Calculated properties

non-crystalline Ga2O3, O atom (bonded to 3 Ga; 3.15 Å from the defect) (the higher in coupling of 2 such) at an O vacancy holding two H (charge +2; as one H on metal and a hydroxyl; the missing O was bonded to 3 Ga; nearest metals Ga at 1.7 Å, Ga at 2.1 Å, Ga at 2.9 Å, Ga at 3.3 Å and Ga at 3.4 Å) by HSE06 on r²SCAN geometries (remark: such values missed their lab check; a learned potential made the glass) -> nuclear quadrupole coupling constant C_Q of ¹⁷O 6.00 MHz
OH- and H-passivated Si(100)-2×1 with one of each per dimer, lined up on opposite sides of the dimer row, reaction O-H* + O-Ta(NMe2)4* → (O)2Ta(NMe2)3* + HNMe2 (later ligand exchange; following O-H* + Ta(NMe2)5 → O-Ta(NMe2)4* + HNMe2; the grafted Ta is bonded to one O of the surface), cell area 1.18 nm² by r²SCAN+rVV10 (remark: may be largely strain) -> outward dipole moment change Δμ per cell after the reaction step, relative to the surface before it, excluding any gas-phase product -0.17 e Å
amorphous InGaZnO_x (In/Ga/Zn molar ratio 2/1/3), O atom (bonded to 4 Zn; 2.40 Å from the defect) at interstitial H (charge -1; as H on metal; nearest metals Zn at 1.9 Å, In at 1.9 Å, Zn at 2.1 Å, Zn at 2.2 Å and In at 3.4 Å) by HSE06 on r²SCAN geometries (remark: such values missed their lab check; a learned potential made the glass; usually not the lowest form at this charge; includes a lasting rearrangement of the glass) -> nuclear quadrupole coupling constant C_Q of ¹⁷O 2.03 MHz
ordered In0.5Al0.5P (P-4m2, tetragonal), H_P by r²SCAN with HSE06 band edges -> transition level ε(2+/0) measured from the VBM 0.73 eV, transition level ε(2+/0) measured down from the CBM 1.53 eV, transition level ε(0/−) measured from the VBM 1.70 eV, transition level ε(0/−) measured down from the CBM 0.57 eV
the reaction Cu(P(CH3)3)(acac)* → Cu(CH3C(O)CHC(CH2)O)(P(CH3)3)* + H* on Al-terminated θ-CuAl2(001) precovered with 5.5 CH3 per nm², 1.83 nm² cell, acac: acetylacetonate by harmonic transition-state theory on rev-vdW-DF2 (remark: this method missed its lab check on clean surfaces' barriers; the surface itself rearranges; the layer rearranges into a higher form than its reference, and a lower one may exist; it may split as it lands; may be too fast, as any rise to the separated fragments isn't counted) -> lg(k_fwd/s⁻¹) at 200 °C -1.0, lg(k_fwd/s⁻¹) at 300 °C 1.5, lg(k_fwd/s⁻¹) at 400 °C 3.3
bare Pt(111) substrate, ordered monolayer of the thiol C10H5F17S (R-SH → RS* + ½ H2, R = 1H,1H,2H,2H-perfluorodecyl), 3 molecules per square nanometre, with 1 in the computational cell by rev-vdW-DF2 (remark: this kind of calculation missed its lab check) -> d_SAM (top uncoated-surface atom to top adsorbate atom, excl. H) 12.0 Å
transition state for diffusion of C into the Ni-terminated δ-Ni2Si(100) surface, b < a < c, 1.9 C/nm², between the shallow (≤ 2.15 Å) and deeper (2.15–4.3 Å) most stable sites by rev-vdW-DF2 (remark: the saddle leads to a state with a displaced host atom) -> height of the carbon atom over the uppermost atoms of the pristine surface -2.52 Å, distance between C and the closest Si atom 1.81 Å, distance between C and the closest Ni atom 1.83 Å, QTAIM charge of C -1.30 e
adsorbate-free W(110), N atom (in CH3N; bonded to C, and to 3 W of the surface) of the adsorbed product of the step NMe2* → NMe* + CH3* (earlier: NMe2 is adsorbed alone), 0.88 nm⁻² coverage by PBEsol ΔSCF on r²SCAN+rVV10 geometries (remark: its lab check passed, but had no case like this; the product may have lower forms) -> N 1s binding energy (referenced to the Fermi level, calibrated to one measured line) 397.76 eV
step CHCHC* → CHC* + CH* on the (001) surface of η2-CuAl (b < c < a) with Al/Cu termination by harmonic transition-state theory on optB88-vdW//rev-vdW-DF2 (remark: the same calculation in rev-vdW-DF2 missed its lab check on barriers; the surface itself rearranges; a much lower path may exist) -> lg(k_fwd/s⁻¹) at 200 °C -3.2, lg(k_fwd/s⁻¹) at 300 °C -0.4, lg(k_fwd/s⁻¹) at 400 °C 1.6, log10 of the reverse rate constant in s⁻¹ at 300 °C, per site at unit coverages 1.5
solution-phase equilibrium [Pt(C5H7O2)(H2O)2]⁺ ⇄ [Pt(C5H7O2)(OH)(H2O)] + H⁺ (solvent: water), ligand, in any protonation state: acetylacetonate by DLPNO-CCSD(T)/CBS//B3LYP-D4 plus ωB97M-V/SMD solvation with no outer waters and a literature proton hydration energy (remark: the same calculation in ωB97M-V/SMD missed its lab check; the method's mean absolute error on like measurements is 4.4 log units; a structure keeps a stray imaginary mode) -> pK_a at 25 °C 3.9
bare Ni(111) substrate, ordered monolayer of the carboxylic acid C7H5F9O2 (R-COOH → RCOO* + ½ H2, R = 1H,1H,2H,2H-perfluorohexyl), 3.21 molecules per square nanometre, with 1 in the computational cell by optB88-vdW on rev-vdW-DF2 geometries (remark: not checked against measurements) -> ΔE_rxn per molecule (vs uncoated surface + gas, negative if favourable) -1.60 eV
a single Os adatom on bare RuAl(110) by rev-vdW-DF2 (remark: the same calculation in r2SCAN+rVV10 missed its lab check on barriers) -> adatom migration barrier for hopping in the most favorable direction 1.096 eV
theta-alumina, interstitial Pt (Pt_i) diffusion, path: the lowest for long-range travel along one line, charge 0 by DFT-PBEsol (remark: not checked against measurements) -> lowest principal component of the activation elastic dipole tensor, transition state minus the orientation average of the ground state (positive if the crystal expands) -2.3 eV, ΔP2 (ΔP1 ≤ ΔP2 ≤ ΔP3), principal values of the saddle-point elastic dipole minus the orientation-averaged ground-state dipole, positive = expansive 1.0 eV, highest principal value of the activation elastic dipole tensor (saddle point minus orientation-averaged ground state, positive for expansion) 8.1 eV
the aqueous cleavage of the Si-O bond of Si(OH)3-OH by OH⁻, 6 further explicit waters, etchant at 1 mol/L, associative path by PBE0-D3(BJ)/SMD//B3LYP-D4 (remark: this method missed its lab check; the change with temperature is unreliable) -> log10 of the Eyring rate constant per bond (s⁻¹) at 80 °C and 1 M etchant 3.5
fluorite ceria, Ca_Ce by hybrid DFT (HSE06) (remark: a further charge may be stable) -> q_max (stable charge states) 2 e, q_min (lowest stable charge state) -2 e
the second transition state in the aqueous cleavage of the Si-O bond of Si(OH)3-OB(OH)3⁻ (a cluster model of borosilicate glass) by H2F3⁻, 3 further explicit waters, etchant at 1 mol/L, associative path; at this point: H transfer by ωB97M-V/SMD//B3LYP-D4 (remark: continuum solvation is poor at so high a charge) -> Wiberg bond index of the Si–O bond to the leaving group 0.50, IAO partial charge of the central Si 1.90 e, IAO partial charge of the leaving oxygen atom -0.84 e